ScAgSe2 [#12]; DFT-HSE06; mean distance from Ag to its 5 nearest neighbours 2.778 Å